DFT results

## Cr(CO)6 adsorbed on Si(100)-(2×1), with one Cl on each dimer atom, coverage 0.85 per nm², intact
r2SCAN+rVV10 results
remark: not checked against measurements
adsorption energy, defined as E(adsorbate/surface) − E(surface) − E(free adsorbate): -0.32 eV

## amorphous indium gallium zinc oxide with an atomic ratio of In:Ga:Zn = 5:1:3, In atom (bonded to 6 O at 2.11 to 2.35 Å) (the 3rd highest in coupling of 3 such), defect-free, quenched sample 1
HSE06 on r2SCAN geometries results
remark: such values missed their lab check, which had only other elements; a learned potential made the glass; the sign means little, as η is near 1
¹¹⁵In NMR quadrupolar coupling parameter C_Q: -201 MHz

## amorphous In-Ga-Zn oxide (In:Ga:Zn = 1:3:2), O atom (bonded to 3 Ga at 1.85 to 2.05 Å), defect-free, quenched sample 2
r2SCAN results
remark: such values missed their lab check; a learned potential made the glass
electric quadrupole coupling constant C_Q of the O-17 nucleus: 3.70 MHz
asymmetry parameter of the nuclear quadrupole interaction: 0.39

## gas-phase reaction MoO2Cl2 + H2O → MoO2Cl(OH) + HCl
PBE0-D3(BJ) results
remark: not checked against measurements
reaction enthalpy ΔHr at T = 298 K: 26.4 kJ/mol
reaction entropy at 298 K and 1 bar: 6 J/(mol K)

## interstitial H in amorphous In-Ga-Zn oxide (In:Ga:Zn = 1:1:4), mean over sites
HSE06 (relaxed in HSE06) + transition-state theory with r2SCAN prefactors results
remark: a learned potential made the glass; not checked against measurements
log10(rate/s⁻¹) at T = 100 °C, Grotthuss-type proton hop from O to O with the lowest barrier, charge +1: 5.8
log10(rate/s⁻¹) at T = 250 °C, Grotthuss-type proton hop from O to O with the lowest barrier, charge +1: 7.9
log10(rate/s⁻¹) at T = 400 °C, Grotthuss-type proton hop from O to O with the lowest barrier, charge +1: 9.1

## H2* dissociation to 2 H* on Rh(111) pre-covered with 6.0 I atoms/nm², 1.01 nm² cell
harmonic transition-state theory on rev-vdW-DF2 results
remark: this method missed its lab check on clean surfaces' barriers
base-10 logarithm of the forward reaction rate constant in s⁻¹ at 200 °C: 12.8
base-10 logarithm of the forward reaction rate constant in s⁻¹ at 300 °C: 12.8
base-10 logarithm of the forward reaction rate constant in s⁻¹ at 400 °C: 12.8
log10 of the backward rate constant in site⁻¹ s⁻¹ at 300 °C and unit coverages: 10.8
log10 of the reactive uptake coefficient at 300 °C, excluding site blocking by the layer: 0.0

## glassy Ga2O3, interstitial H (charge 0; as unbonded H; nearest metals Ga at 2.4 Å, Ga at 2.4 Å, Ga at 2.5 Å, Ga at 2.7 Å and Ga at 3.0 Å)
HSE06 on r2SCAN geometries results
remark: not checked against measurements; a learned potential made the glass; this form is never the stable one in HSE06
In, Ga and H hyperfine-induced ESR width (SD of the full spectrum about its centre): 23.8 mT
standard deviation of the full EPR spectrum due to In, Ga and H hyperfine splittings excluding the largest-contributing nucleus: 3.5 mT
normalized participation ratio of the spin density (~180-atom cell): 0.015

## Σ17 (530) boundary between NaCl-type MgO grains tilted symmetrically about [001]
r2SCAN results
remark: not checked against measurements
Griffith work of fracture of the perfect crystal on the boundary planes: 3.98 J/m²

## gaseous SnH(OMe)2⁻, singlet, anion of: hydridodimethoxotin
ωB97X-D3(BJ) results
Hirshfeld partial charge on tin: 0.08 e
partial charge (Hirshfeld) of the lone H on central Sn: -0.19 e
Hirshfeld charge summed over the atoms of a single methoxo ligand: -0.45 e

## the gas-phase dissociative electron attachment e⁻ + SiH3SiH → SiH + SiH3⁻
PBE0-D3(BJ)//ωB97X-D3(BJ) results
remark: not checked against measurements
thermochemical threshold at 0 K: 1.27 eV

## fourth transition state in the aqueous cleavage of the Si-O bond of SiF3-OSi(OSiH3)3 (a cluster model of SiO2) by HF with H3O⁺, 3 further explicit waters, etchant at 1 mol/L, its parts already together, associative path; at this point: Si-O breaks
B3LYP-D4/C-PCM results
Si(central)–O(leaving) bond length: 2.340 angstrom
unsigned wavenumber of the imaginary mode: 35 cm^-1

## the Al adatom on Au-terminated fluorite AuAl2(100), ideal cut, lowest-energy termination
PBEsol results
remark: the same calculation in r2SCAN missed its lab check on pure metals' adatoms; its lowest form is 2 × Al vacancy plus 3 × Al adatom; may not be converged with the cell's size; this ideal face wouldn't be stable in equilibrium
hopping barrier: 0.85 eV
saddle-point energy relative to the unreconstructed defect: 0.10 eV

## Al atom inserted into amorphous Na2Si2O5, charge +3, mean over cells
r2SCAN+rVV10 on r2SCAN geometries results
remark: not checked against measurements; a learned potential made the glass; a lower path may be missing
migration barrier over 10 Å from the lowest-energy site: 3.79 eV

## a free-standing (110) film of 8 cation layers cut from monoclinic (P21/c) HfO2, at -1.5% biaxial strain, bare
one-shot HSE06 on r2SCAN+rVV10 orbitals and geometries results
remark: not checked against measurements
E_surf (mean of both faces, relative to the equally strained crystal): 1.57 J/m²
ΔE vs. unstrained bulk m-phase (P21/c): 476.5 meV per cation
energy of the corresponding bulk at the same strain with respect to unstrained monoclinic (P21/c) bulk: 25.0 meV per cation

## Pt(MeCp)Me3 adsorbed on bare Ir(111), coverage 0.98 per nm², intact
r2SCAN+rVV10 results
deformation energy of the substrate: 0.16 eV
E(adsorbate in adsorbed geometry) − E(relaxed free adsorbate): 2.57 eV
interaction energy of the strained adsorbate and surface in the distortion/interaction analysis: -4.15 eV
nonlocal correlation contribution to the adsorption energy (dispersion): -0.87 eV

## elementary step Ti(NH2)Br* → Ti(NH2)* + Br* at the N/Ti-terminated (100) surface of TiN
rev-vdW-DF2 results
Ti-Br bond length in the transition state (breaking bond): 4.29 angstrom
magnitude of the imaginary frequency at the transition state in the rigid-slab approximation: 8 cm^-1
net Bader charge of the adsorbate at the transition state: -0.29 e
ZPE difference between transition state and initial state: -0.02 eV